First-principles data

[r²SCAN] Hf3Rh4Cu [Pmmm]: field gradient Vzz (Cu) = -2.96 ×10²¹ V/m², field gradient's asymmetry (Cu) = 0.05, quadrupole coupling size (Cu) = 15.7 MHz, highest NQR line (Cu) = 7.87 MHz
[r2SCAN+rVV10] K2Np2VS6 [C2/m]: field gradient Vzz (K) = -2.01 ×10²¹ V/m², field gradient's asymmetry (K) = 0.05, quadrupole coupling size (K) = 2.93 MHz, highest NQR line (K) = 1.47 MHz, field gradient Vzz (V) = -2.04 ×10²¹ V/m², field gradient's asymmetry (V) = 0.31
[r²SCAN] LaRu2SbN [Cmcm]: field gradient Vzz (La) = 2.54 ×10²¹ V/m², field gradient's asymmetry (La) = 0.41, quadrupole coupling size (La) = 12.6 MHz, highest NQR line (La) = 2.66 MHz, field gradient Vzz (Ru) = 3.88 ×10²¹ V/m², field gradient's asymmetry (Ru) = 0.37
[r²SCAN] Sr3Cu2Fe2O5S2 [I4/mmm]: field gradient Vzz (Cu) = 0.169 ×10²¹ V/m², field gradient's asymmetry (Cu) = 0.01, quadrupole coupling size (Cu) = 0.898 MHz, highest NQR line (Cu) = 0.449 MHz, field gradient Vzz (Fe) = 5.83 ×10²¹ V/m², field gradient's asymmetry (Fe) = 0.00